According to r2SCAN+rVV10, Sc(IO3)3 [#148] has a B_0 of 42 GPa.
According to r2SCAN+rVV10, RbNdSe2 [#166] has a B_0 of 39 GPa.
At the r2SCAN+rVV10 level, Te3SeO8 [#2] shows a B_0 of 44 GPa.
At the r2SCAN+rVV10 level, Sr6Sb3O2 [#139] shows a B_0 of 45 GPa.